GeSe₂ [Fdd2] | DFT-PBEsol (remark: doubtful: it includes the strain energy of another functional's geometry) | formation energy per atom: -0.21 eV per atom; vs experimental value: GeSe2 (phase not stated): formation enthalpy = -93.2 kJ/mol, or -0.32198 eV/atom (298.15 K)
InAlP2 [P3m1], (11-20) surface, 18.0 Å film | DFT-PBEsol | surface energy σ: 0.70 J/m^2
Al₃GaNAs₃ [Cm] | SevenNet-0 (machine-learned potential) | mixing enthalpy with respect to I4̄2m Ga₄NAs₃ and I4̄2m Al₄NAs₃: -11.18 meV atom⁻¹
In4SbAsP2 [P-42m] | DFT-PBE | density ρ: 5.031 g/cm³ | mean nearest-neighbor separation: 2.652 Å | unit-cell parameter a: 6.181 Å | c: 6.203 Å | average distance d_avg from Sb to the 4 nearest atoms: 2.794 Å | average distance d_avg from P to the 4 nearest atoms: 2.622 Å